La2MnO5 (space group P21/c) / r2SCAN+U shifted to the HSE06 gap / optical absorption edge at 1 μm⁻¹ (direct transitions only): 2.86 eV / calculated optical absorption onset relative to Eg: 0.06 eV / optical absorption edge at 10 μm⁻¹ (direct transitions only): 3.38 eV / direct optical absorption coefficient α at λ = 589 nm: 0.00 per μm / photovoltaic efficiency limit of a 0.5 μm film from direct optical transitions: 6.1 %
ScPt2Ga2 intermetallic (space group P21/m, #11) / DFT-r2SCAN / cell volume per atom: 17.4 Å³ per atom
CmSI (space group R-3m, #166) / r2SCAN+rVV10 / closest curium–sulfur separation: 2.73 Å / closest curium–iodine separation: 3.30 Å
V2NiRh5 intermetallic (space group I4/mmm, #139) / DFT-r2SCAN / unsigned quadrupole coupling constant (QCC) of Ni: 0.773 MHz / frequency of the uppermost Ni NQR line: 0.386 MHz
Hf3Ru4Al intermetallic (space group Pmmm, #47) / DFT-r2SCAN / elastic modulus c11: 392 GPa / elastic modulus c12: 126 GPa / elastic modulus c13: 123 GPa / elastic modulus c22: 338 GPa / elastic modulus c23: 172 GPa / elastic modulus c33: 338 GPa
Ca2MnPt3Ga4 (space group P-4m2) / DFT-r2SCAN / calcium electric field gradient (Vzz): 1.71 ×10²¹ V/m² / EFG asymmetry parameter η at the Ca site: 0.28 / unsigned quadrupole coupling constant (QCC) of Ca: 1.69 MHz / frequency of the uppermost Ca NQR line: 0.359 MHz / manganese electric field gradient (Vzz): 2.02 ×10²¹ V/m² / EFG asymmetry parameter η at the Mn site: 0.11
La9Ga4 intermetallic (space group I4/m, #87) / DFT-r2SCAN / gallium electric field gradient (Vzz): 1.55 ×10²¹ V/m² / EFG asymmetry parameter η at the Ga site: 0.62 / unsigned quadrupole coupling constant (QCC) of Ga: 6.41 MHz / frequency of the uppermost Ga NQR line: 3.40 MHz
C10H24Br6Ga2P2 (space group P-1, #2) / r2SCAN+rVV10 / m*h (17° off [110]): 1.0 m₀ / m*h (18° off [1−10]): 4.3 m₀ / hole effective mass mh* normal to the (001) plane: 35 m₀
sodium thallium strontium fluoride (NaTlSrF6) (space group P-31c, #163) / DFT-r2SCAN / me*: 0.88 m₀
dysprosium yttrium nitride (DyY3N4) (space group Pm-3m, #221) / DFT-r2SCAN / formation energy per atom: -1.97 eV atom⁻¹
Pt12ZnSb3 (space group P4/mmm) / DFT-r2SCAN / real part ε1 of the complex permittivity for 633 nm light: 22 / absorptive part ε2 of the complex permittivity for 633 nm light: 31
MnBa2Si2O7 (space group C2/c, #15) / r2SCAN+U / me*: 0.46 m₀
NbRuGe (space group Ima2) / DFT-r2SCAN / calculated VBM–CBM gap: 0.00 eV
SrHfPt2 intermetallic (space group P4/mmm, #123) / DFT-r2SCAN / Im ε_inter at ħω = 0.5 eV: 28 / Im ε_inter at ħω = 0.75 eV: 47 / Im ε_inter at ħω = 1 eV: 40 / Im ε_inter at ħω = 1.25 eV: 17 / Im ε_inter at ħω = 1.5 eV: 12 / Im ε_inter at ħω = 2 eV: 10
Zr5Co4Pt (space group P4/mmm) / DFT-r2SCAN / NN Zr–Co separation: 2.79 Å / NN Zr–Pt separation: 2.87 Å
Pd2MnIn intermetallic (space group P4/mmm, #123) / DFT-r2SCAN / palladium electric field gradient (Vzz): 1.08 ×10²¹ V/m² / EFG asymmetry parameter η at the Pd site: 0.08 / unsigned quadrupole coupling constant (QCC) of Pd: 17.2 MHz / frequency of the uppermost Pd NQR line: 5.14 MHz / manganese electric field gradient (Vzz): 0.51 ×10²¹ V/m² / EFG asymmetry parameter η at the Mn site: 0.00
TiVRhAl (space group F-43m) / DFT-r2SCAN / cell volume per atom: 14.5 Å³ per atom
ytterbium iridium silicide (YbIrSi) (space group Pnma, #62) / DFT-r2SCAN / real part ε1 of the complex permittivity for 633 nm light: 1.8 / absorptive part ε2 of the complex permittivity for 633 nm light: 15
strontium magnesium gold silicide (SrMg2AuSi) (space group I4mm, #107) / DFT-r2SCAN / total DOS at the Fermi energy calculated with SOC: 0.37 per eV per atom
Fe2CuGe2 (space group Pmma) / DFT-r2SCAN / highest spin moment in any atom-centred sphere: 2.37 μ_B / relative energy of the lowest-lying non-altermagnetic spin structure (lowest altermagnet taken as zero): -238 meV per magnetic atom
sodium manganese indium chloride (NaMnInCl6) (space group P42nm, #102) / r2SCAN+U+rVV10 / mean atoms-in-molecules (AIM) basin volume for Na: 8.5 Å3 / mean atoms-in-molecules (AIM) basin volume for Mn: 11.5 Å3 / mean atoms-in-molecules (AIM) basin volume for In: 13.7 Å3 / mean atoms-in-molecules (AIM) basin volume for Cl: 30.4 Å3
Hf2CuGa3 (space group R-3m) / DFT-r2SCAN / formation energy per atom: -0.45 eV atom⁻¹
dysprosium copper manganese oxide (DyCu3Mn4O12) (space group Im-3, #204) / DFT-r2SCAN / mean Mn spin moment together with the spin it induces in its surroundings: 2.49 μ_B
Ca2Ag9Zn3 intermetallic (space group C222, #21) / DFT-r2SCAN / absorption cross section per unit volume of a small sphere in water from 400 to 700 nm: 25 μm²/μm³ / absorption cross section per unit volume of a small sphere in water from 700 to 1350 nm: 2.4 μm²/μm³